Simulation summary

ordered WTe0.5SeS0.5 (space group P3m1)
functional: r²SCAN+rVV10
mean Bader basin volume V_Bader of W: 14.5 Å³
mean Bader basin volume V_Bader of Te: 27.2 Å³
mean Bader basin volume V_Bader of Se: 24.1 Å³
mean Bader basin volume V_Bader of S: 22.3 Å³